DFT results

r2SCAN+rVV10 gives Au2CsPuSb2 in P-3m1 an average volume per atom of 31 Å³/atom.

r2SCAN+U gives CNa5NiO5 in Pmm2 an average volume per atom of 15 Å³/atom.

r2SCAN+rVV10 gives CClU in C2/m an average volume per atom of 20 Å³/atom.

r2SCAN+rVV10 gives Cl2F2HgTl2 in I4/mmm an average volume per atom of 23 Å³/atom.

r²SCAN gives CdRuO4 in P2/c an average volume per atom of 12 Å³/atom.

r²SCAN predicts that Sc5Y in P-62m has an average volume per atom of 26 Å³/atom.

r²SCAN gives AsHoOZn in P4/nmm an average volume per atom of 17 Å³/atom.

r²SCAN gives Cd2Na3O6Pd in C2/m an average volume per atom of 12 Å³/atom.

r²SCAN gives GaNTi2Zr in P4/mmm an average volume per atom of 15 Å³/atom.

r²SCAN gives ScRuRhSi in F-43m an average volume per atom of 14 Å³/atom.

r²SCAN predicts that thallium hexafluorogermanate in P-3m1 has an average volume per atom of 16 Å³/atom.

r2SCAN+rVV10 predicts that C16H10Se4 in P21/c has an average volume per atom of 12 Å³/atom.

r2SCAN+U gives Ti11O18 in P1 an average volume per atom of 11 Å³/atom.

r2SCAN+rVV10 gives Cl2HfI4Tl2 in C2/m an average volume per atom of 35 Å³/atom.

r2SCAN+rVV10 gives BrHITm in R3m an average volume per atom of 23 Å³/atom.

r2SCAN+rVV10 predicts that BiTe3Zr4 in Pmmn has an average volume per atom of 26 Å³/atom.